CsGeBiI6 (space group P312, trigonal) was studied in mBEEF, where its mean electron mass equals 0.80 m_e.
Cs2HfClBr5 (space group I4mm, tetragonal) was studied in TASK (remark: doubtful), where its mean electron mass equals 2.19 m_e.
In4GaScP6 (space group Pmm2, orthorhombic) was studied in rSCAN, where its mean electron mass equals 0.19 m_e.
Within rev-vdW-DF2, Na2Bi2O2SSe (space group P4mm) is found to have a mean electron mass of 0.24 m_e.
Within r²SCAN+D3(BJ), BeTe (space group P-3m1, trigonal) is found to have a mean electron mass of 0.36 m_e.
Mg2SiSe4 (space group P-3m1) was studied in SOGGA, where its mean electron mass equals 0.19 m_e.
Within r2SCAN, InGaMgO4 (space group R3m) (+1.6% biaxial strain in the (0001) plane, other dimensions held) is found to have a mean electron mass of 0.26 m_e.
Within rVV10, C17H10N5O8Te4 (space group P-1, triclinic) (remark: doubtful) is found to have a mean electron mass of 2.55 m_e.
Within MS-B86bl, CsVCl6 (space group F-43m) (remark: doubtful) is found to have a mean electron mass of 6.12 m_e.
C12H24N2Te2 (space group P-1, triclinic) was studied in r²SCAN+D3(BJ)-ATM+SOC, where its mean electron mass equals 2.80 m_e.
Within r2SCAN, Zr2Pt2GaBi (space group I-42d) (+2% biaxial strain in the (110) plane, other dimensions held) is found to have a mean electron mass of 0.82 m_e.
C2Cl2FNS (space group P212121, orthorhombic) (+2.4% biaxial strain in the (001) plane) was studied in r²SCAN+rVV10, where its mean electron mass equals 2.61 m_e.
Within HSE06, Cu2HgSiSeS2Te (space group Cm) (+2% uniaxial strain along [001]) is found to have a mean electron mass of 0.16 m_e.
MnS (space group I-4m2, tetragonal) was studied in LDA (VWN), where its mean electron mass equals 2.36 m_e.
CaHfPb2O6 (space group P4mm, tetragonal) was studied in r2SCAN, where its mean electron mass equals 0.28 m_e.
Within r²SCAN+D3(BJ), In2Ga4SeS5 (space group Cm, monoclinic) (+1.8% shear strain between [010] and [100]) is found to have a mean electron mass of 0.20 m_e.
Within r2SCAN, Ag3PS4 (space group Pmn21, orthorhombic) (+2.25% shear strain between [001] and [010]) is found to have a mean electron mass of 0.25 m_e.
ordered HfRhSb0.75As0.25 (space group P-43m, cubic) (on the lattice of Ti4Rh4Sb3As) was studied in HSE06 (remark: doubtful: two programs disagree under PBEsol), where its mean electron mass equals 0.34 m_e.
Within r²SCAN+rVV10, Hf2SnS4Se2 (space group P3m1, trigonal) (at 2 GPa) is found to have a mean electron mass of 0.48 m_e.
CB4Cl6O (space group R3m, rhombohedral) (at 0.5 GPa) was studied in LDA, where its mean electron mass equals 3.42 m_e.
Within HSE06+D3, CS2 (space group P42/mnm, tetragonal) is found to have a mean electron mass of 1.53 m_e.
Within PBEsol, NaBa4Ta3O12 (space group Im-3m, cubic) is found to have a mean electron mass of 0.76 m_e.
AlBNP (space group C2/m) was studied in HSE06, where its mean electron mass equals 0.56 m_e.
Within PBEsol, As3N5 (space group C2/c, monoclinic) (at 5 GPa) is found to have a mean electron mass of 0.35 m_e.
Al5N3As2 (space group C2) was studied in r²SCAN+D3(BJ)-ATM+SOC, where its mean electron mass equals 0.30 m_e.
Within PBEsol, InGa5P2As4 (space group Pm, monoclinic) (-1.2% biaxial strain in the (001) plane) is found to have a mean electron mass of 0.05 m_e.
Within r2SCAN, Pb2Zn3S2Se3 (space group Imm2) is found to have a mean electron mass of 1.29 m_e.
Within r2SCAN, Sc4In3N7 (space group I4/mmm, tetragonal) (at 12 GPa) is found to have a mean electron mass of 0.32 m_e.
Within r2SCAN, Mg2Sc2MnS6 (space group C2/m, monoclinic) is found to have a mean electron mass of 0.57 m_e.
Cs2SnClBr5 (space group I4mm, tetragonal) was studied in r2SCAN, where its mean electron mass equals 0.44 m_e.
Within r2SCAN, defect chalcopyrite CdAl2Te4 is found to have a mean electron mass of 0.21 m_e.
Ga2Si2O7 (space group C2/m) was studied in LDA, where its mean electron mass equals 0.39 m_e.